tetragonal CaPd4Sn2 in P4_2/mnm, (211) face by r²SCAN => work function φ 4.2 eV
monoclinic SnTe5 in C2, (101) face by r²SCAN => work function φ 4.5 eV
rhombohedral Ra12CaAu7 in R-3, (4-1-32) face by r²SCAN => work function φ 2.4 eV
monoclinic La6Au2N in P2_1/c, (011) face by r²SCAN => work function φ 3.0 eV
orthorhombic Hf2Co2Zn in Immm, (013) face by r²SCAN => work function φ 3.9 eV
CaPd2Si in Pnma, (011) surface by r²SCAN => work function φ 2.7 eV
tetragonal Co4Be3Ge in P4/mmm, (111) face, nonmagnetic calculation by r²SCAN+rVV10 => work function φ 4.7 eV
epsilon-Ti2N, (101) face by GGA-PBEsol => work function φ 3.1 eV